Simulation summary

## Li3Tm2ScSe6 (C2/m, no. 12)
r2SCAN shifted to the HSE06 gap results
refractive index at long wavelengths: 2.50
electronic permittivity: 6.26
refractive index at 589 nm: 2.69
birefringence at long wavelengths: 0.128
birefringence at 589 nm: 0.186
onset of direct absorption at 1 per μm: 3.21 eV

## FrK2Sb (Fm-3m, no. 225)
r2SCAN+rVV10 shifted to the HSE06 gap results
refractive index at long wavelengths: 2.65
electronic permittivity: 7.02
refractive index at 589 nm: 3.36
onset of direct absorption at 1 per μm: 1.45 eV
theoretical onset above band gap: 0.04 eV
onset of direct absorption at 10 per μm: 1.94 eV

## LaMoN3 (R3c, no. 161)
r2SCAN shifted to the HSE06 gap results
refractive index at long wavelengths: 3.32
electronic permittivity: 11.1
refractive index at 589 nm: 3.90
birefringence at long wavelengths: 0.543
birefringence at 589 nm: 0.812
onset of direct absorption at 1 per μm: 2.35 eV

## CuInTeS (Cc)
r2SCAN+rVV10 shifted to the HSE06 gap results
refractive index at long wavelengths: 3.04
electronic permittivity: 9.24
refractive index at 589 nm: 3.54
birefringence at long wavelengths: 0.097
birefringence at 589 nm: 0.182
onset of direct absorption at 1 per μm: 1.13 eV

## Cs3Rb2CeF9 (P-3m1, no. 164)
r2SCAN shifted to the HSE06 gap results
refractive index at long wavelengths: 1.45
electronic permittivity: 2.10
refractive index at 589 nm: 1.46
birefringence at long wavelengths: 0.014
birefringence at 589 nm: 0.015
Abbe number: 57

## NaCuI2Br6 (P-1, no. 2)
r2SCAN+rVV10 shifted to the HSE06 gap results
refractive index at long wavelengths: 3.52
electronic permittivity: 12.4
refractive index at 589 nm: 2.03
birefringence at long wavelengths: 2.872
birefringence at 589 nm: 0.887
onset of direct absorption at 1 per μm: 0.57 eV

## SrSiN2 (I-42d)
r2SCAN shifted to the HSE06 gap results
refractive index at long wavelengths: 2.11
electronic permittivity: 4.45
refractive index at 589 nm: 2.16
birefringence at long wavelengths: 0.054
birefringence at 589 nm: 0.058
Abbe number: 32

## KPbScBr6 (P-31c)
r2SCAN+rVV10 shifted to the HSE06 gap results
refractive index at long wavelengths: 1.91
electronic permittivity: 3.65
refractive index at 589 nm: 1.98
birefringence at long wavelengths: 0.073
birefringence at 589 nm: 0.090
Abbe number: 19